First-principles data

With PBE0-D3(BJ)//ωB97X-D3(BJ), we obtain for BCl₂(OH₂) → BCl₂ + H₂O (gas phase) (remark: not checked against measurements) a bond dissociation energy at 0 K of 0.37 eV.

Calculations on the reaction SiH3Me → SiH2Me* + H* (opening one of the surface's Si-Si bonds; SiH3Me = methylsilane) on silicon (100) surface, 2×1 dimer reconstruction, with one chlorine atom on each dimer atom (1.18 nm² of surface per supercell) with rev-vdW-DF2//r2SCAN+rVV10 (remark: not checked against measurements) yield a reaction energy (from the separated reactants to the adsorbed products) of 0.74 eV.

Calculations on O vacancy in amorphous In–Zn–O with a cation ratio In:Zn of 5:1 (number of atoms: 174, sample index: 4) with HSE06 (remark: a learned potential made the glass; not checked against measurements; the RPA puts such levels lower in energy) yield a transition level below conduction band (+2/0, between each charge's most stable site) of -0.60 eV.

Calculations on antipolar orthorhombic (Pbca) HfO2 with Zr on 25% of the cation sites, with the dopants filling adjacent cation planes in turn, normal to the polar phase's a axis (supercell of Hf₂₄Zr₈O₆₄, σij = 0 for all components) with HSE06 on r2SCAN+rVV10 geometries (remark: not checked against measurements) yield a highest filled level relative to the polar Pca21 phase's (aligned at the anions) of -0.12 eV and a lowest empty level relative to the polar Pca21 phase's (aligned at the anions) of -0.17 eV.

With RPBE//rev-vdW-DF2, we obtain for the (012) surface of Rh₂Si [Pnma, No. 62] (outer planes as cut: Rh/Rh/Si/Si at depths of 0.0/0.1/0.3/0.5 Å, axes: 5.5 × 3.9 × 7.4 Å) (remark: not checked against measurements) a work function of 4.47 eV.

With r2SCAN+rVV10, we obtain for one H2 molecule in amorphous SiO2 of low density (at one cell's bottleneck, centred 3.24 Å from the nearest atom of the undisturbed glass, closest contact H to O 2.95 Å, at the transition state) (remark: the glass is a bond-switching model; the top is approximate, as no saddle converged) a harmonic wavenumber of the guest with the glass held still (highest mode) of 4380 cm-1 and a harmonic wavenumber of the guest with the glass held still (2nd highest mode) of 140 cm-1.

Calculations on an isolated neutral Xe–Hg atom pair (lowest electronic state found, relative to the separated-atom limit) with scalar-relativistic PBE0 (remark: not checked against measurements) yield an interaction energy (0.9 Å apart) of 584.0 eV, an interaction energy (1 Å apart) of 371.3 eV, an interaction energy (1.1 Å apart) of 238.8 eV, an interaction energy (1.2 Å apart) of 155.9 eV, an interaction energy (1.3 Å apart) of 103.6 eV and an interaction energy (1.4 Å apart) of 70.02 eV.

Calculations on the aqueous equilibrium [Au(H2O)2]⁺ + C2O4²⁻ ⇌ [Au(C2O4)(H2O)]⁻ + H2O (ligand, in any protonation state: oxalate) with ωB97M-V/SMD//B3LYP-D4 with no outer waters (remark: this method missed its lab check; the method's mean absolute error on like measurements is 8.1 log units) yield a log10 of the binding constant at 25 °C of 9.8 and a standard Gibbs energy of reaction at 25 °C of -55.9 kJ/mol.

With PBEsol ΔSCF on r2SCAN+rVV10 geometries, we obtain for a surface Mo atom (bonded to 10 Mo, and to 2 C of the adsorbate; level with the adsorbate-free surface's top heavy atom; one of 2 alike) beside intact adsorbed pyrrole on bare Mo(110) surface (areal coverage of 0.89 per square nanometer) (remark: its lab check passed, but had no case like this) a core-level Mo 3d5/2 binding energy (from the Fermi level, calibrated to one measured line) of 227.55 eV and a core-level Mo 3d5/2 binding-energy shift (relative to the substrate's own line) of -0.34 eV.

Calculations on antimony-doped Si₃Ge (P-4m2) containing 3.8×10²⁰ cm⁻³ of substitutional Sb_Ge (3.12% of that sublattice) (atomically ordered alloy, neutral dopants on a regular lattice, r2SCAN cell of the dopant-free crystal, SOC off) with TASK on r2SCAN geometries (remark: the same calculation in HSE06 missed its lab check; the sampled k-points may miss some valleys) yield a Fermi level above the valence band edge of 1.047 eV, an optical effective mass of the electrons of 0.426 m_e and a unscreened plasma energy of 1.10 eV.

With optB88-vdW//rev-vdW-DF2, we obtain for AlBr₂Cl/Al₃Sc(111) with mixed Al/Sc termination (remark: the same calculation in rev-vdW-DF2 missed its lab check) an adsorption energy (negative if bound) of -2.03 eV and a formation energy (against Al(s), HBr(g), HCl(g) and H2(g)) of -5.30 eV.

Calculations on gaseous AlMe(tBu) (name: (tert-butyl)(methyl)aluminium) with ωB97X-D3(BJ) yield a shortest Al-C distance (center to ligand) of 1.973 Å, a longest Al-C distance (center to ligand) of 2.007 Å and a C-Al-C angle of 116 degrees.

With PBE0-D3(BJ)//ωB97X-D3(BJ), we obtain for the gas-phase dissociation HfCp(OMe) → HfCp + OCH3 (remark: not checked against measurements) a bond dissociation energy at 0 K of 5.10 eV.

With scalar-relativistic ωB97M-V, we obtain for an isolated neutral Ti–Cs atom pair (head-on impact, CM-frame energies, lowest electronic state obtained) (remark: not checked against measurements) a distance of closest approach (at 1 eV) of 2.372 Å, a distance of closest approach (at 3 eV) of 2.096 Å, a distance of closest approach (at 10 eV) of 1.782 Å, a distance of closest approach (at 30 eV) of 1.484 Å, a distance of closest approach (at 100 eV) of 1.155 Å and a distance of closest approach (at 300 eV) of 0.878 Å.

Calculations on the gas-phase dissociation SiPh(OMe)3 → Si(OMe)3 + Ph with ωB97M-V//ωB97X-D3(BJ) (remark: not checked against measurements) yield a bond dissociation energy at 0 K of 4.68 eV.

With transition-state theory on ωB97M(2)//PBE0-D3(BJ), we obtain for the gas-phase reaction GeMe3Et → GeHMe3 + C2H4 (remark: not checked against measurements) a log10 of the high-pressure rate constant in s⁻¹ (200 °C) of -31.8, a log10 of the high-pressure rate constant in s⁻¹ (300 °C) of -23.9 and a log10 of the high-pressure rate constant in s⁻¹ (400 °C) of -18.4.

With r2SCAN+rVV10, we obtain for isolated Au atom on defective free-standing ML GaSe (one V_Se, upper face) (remark: this method missed its lab check; the highest hop lies on one face, not in the crossing) an energy relative to the free atom (at the transition state for passing through) of -0.72 eV, an energy relative to bulk Au (at the transition state for passing through) of 3.10 eV and an energy relative to an adatom on the pristine sheet (at the transition state for passing through) of 0.20 eV.

Calculations on AlCl₄(a) → AlCl₃(a) + Cl(a) on IrAl(110)-Al/Ir with harmonic transition-state theory on RPBE//rev-vdW-DF2 (remark: an earlier saddle may be higher) yield a log10 of the forward rate constant in s⁻¹ (200 °C) of 7.6, a log10 of the forward rate constant in s⁻¹ (300 °C) of 8.4, a log10 of the forward rate constant in s⁻¹ (400 °C) of 9.1 and a log10 of the backward rate constant in s⁻¹ (300 °C, per site at unit coverages) of 4.0.

Calculations on O* on Ge(100)-(2×1) (1 SH + 1 H per dimer, all SH on the same side of the row) (surface concentration 0.78E14 cm-2) with r2SCAN+rVV10 (remark: not checked against measurements; a bond of the surface opens) yield an adsorption energy (negative if bound) of -5.42 eV and an adsorption energy (against half a free O2 molecule) of -2.59 eV.

Calculations on an O atom (bonded to 2 Ga and 1 Zn at 1.82 to 2.06 Å) in amorphous Ga-Zn oxide (Ga:Zn = 2:1) (defect-free, quenched sample 2) with r2SCAN (remark: such values missed their lab check; a learned potential made the glass) yield a quadrupole coupling C_Q of ¹⁷O of 5.38 MHz and a field-gradient asymmetry η of 0.86.

Calculations on Si-terminated Mo₅Si₃(110) with an adlayer of PF₃ (slab area 1.01 × 10⁻¹⁴ cm² per cell) with RPBE//rev-vdW-DF2 (remark: not checked against measurements; at best metastable in rev-vdW-DF2; a forced packing, past saturation) yield a mean adsorption energy per adsorbate (negative if bound) (6.0 per nm²) of 0.57 eV.

Calculations on Ge on Sb's site in AlSb [F-43m] (charge -1) with r2SCAN yield a displacement of Ge from the lattice site of 0.00 Å.

Calculations on B trapped at a vacancy of Al in Ti2AlC [P63/mmc] with r2SCAN (remark: not checked against measurements) yield a log10 of the vacancies per host atom needed to trap half of the B (100 °C) of -13.7, a log10 of the vacancies per host atom needed to trap half of the B (400 °C) of -8.3 and a log10 of the vacancies per host atom needed to trap half of the B (800 °C) of -5.8.

Calculations on a C interstitial defect in monoclinic hafnia (spin magnetic moments of 0 and 1 μB in charge states 0 and -1, respectively, metastable in charge state 0) with DD-r2SCAN (remark: a lower electronic state was found; one charge is never the lowest (negative U); such values missed their lab check) yield a vertical emission energy if radiative (electron capture at charge 0) of 0.94 eV and a vertical photoionization energy (electron release from charge -1) of 4.01 eV.

Calculations on the decomposition of SiClI₂* into SiClI* and I* over Si/Ti-terminated TiSi₂(131) in the C54 phase (lattice constants ordered a < b < c) with harmonic transition-state theory on r2SCAN+rVV10//rev-vdW-DF2 (remark: the same calculation in rev-vdW-DF2 missed its lab check on barriers) yield a log10 of the forward rate constant in s⁻¹ (200 °C) of 12.0, a log10 of the forward rate constant in s⁻¹ (300 °C) of 12.1, a log10 of the forward rate constant in s⁻¹ (400 °C) of 12.1 and a log10 of the backward rate constant in s⁻¹ (300 °C, per site at unit coverages) of 0.8.

Calculations on an N atom (bonded to 3 C) of gaseous triethylamine (NEt3) (free molecule) with RPBE ΔSCF on r2SCAN+rVV10 geometries yield a core-level N 1s binding energy (from the vacuum level, calibrated to one measured line) of 404.15 eV and a core-level N 1s binding-energy shift (relative to N bonded to 3 H in gaseous NH3) of -1.37 eV.

Calculations on OH overlayer on Ti₅Si₃(0001) with both Si and Ti exposed (slab area 1.44 × 10⁻¹⁴ cm² per cell) with RPBE//rev-vdW-DF2 (remark: not checked against measurements; the surface itself rearranges; its magnetic state may differ from rev-vdW-DF2's; the program warned about an electronic state) yield a mean formation energy per adsorbate (10.4 per nm², against H2O(g) and H2(g)) of -0.71 eV and a mean formation energy per adsorbate (14.6 per nm², against H2O(g) and H2(g)) of -0.52 eV.

With scalar-relativistic r2SCAN, we obtain for an isolated neutral V–La atom pair (lowest electronic state identified) an energy of the next electron configuration found above the lowest (1.1 Å apart) of 0.29 eV, an energy of the next electron configuration found above the lowest (1.2 Å apart) of 0.43 eV, an energy of the next electron configuration found above the lowest (1.3 Å apart) of 0.34 eV, an energy of the next electron configuration found above the lowest (1.4 Å apart) of 0.58 eV, an energy of the next electron configuration found above the lowest (1.5 Å apart) of 0.55 eV and an energy of the next electron configuration found above the lowest (1.6 Å apart) of 0.53 eV.

With B3LYP-D4/C-PCM with no outer waters, we obtain for [TiCl₂(H₂O)₄]⁺(aq) (six-coordinate octahedral, total spin 1/2) a shortest bond length from Ti to Cl of 2.312 Å, a longest bond length from Ti to Cl of 2.375 Å, a shortest bond length from Ti to water of 2.097 Å and a longest bond length from Ti to water of 2.171 Å.

Calculations on an O atom (bonded to 2 In and 1 Ga at 1.81 to 2.18 Å) in amorphous InGaZnO4 of low density (5.24 g/cm³) (defect-free, quenched sample 4) with LAK on r2SCAN geometries (remark: such values missed their lab check; a learned potential made the glass) yield a quadrupole coupling C_Q of ¹⁷O of 3.48 MHz.

Calculations on Th at the coincidence interface of Ir(111) with β-Si3N4(0001) (one solute atom per 1.60 nm², matched at 25:3 surface cells, rotated by 30°, Si3N4 strained by 3.2% and 3.2%) with r2SCAN (remark: this method missed its lab check; an idealized interface, with no sites tried inside the Si3N4) yield a Rice-Wang change in the work of separation per solute atom (negative if embrittling) (solute on the Ir fracture surface) of 1.25 eV and a change in the work of separation per area (solute on the Ir fracture surface) of 0.13 J/m².

Calculations on the reaction CH2C(C)C(CH)CH2* + O* → CH2C(C)C(C)CH2* + OH* on Ru(10-15) with harmonic transition-state theory on rev-vdW-DF2 (remark: this method missed its lab check on barriers) yield a log10 of the forward rate constant in s⁻¹ (200 °C, per site at unit coverages) of -1.1, a log10 of the forward rate constant in s⁻¹ (300 °C, per site at unit coverages) of 1.5, a log10 of the forward rate constant in s⁻¹ (400 °C, per site at unit coverages) of 3.2 and a log10 of the backward rate constant in s⁻¹ (300 °C, per site at unit coverages) of 0.3.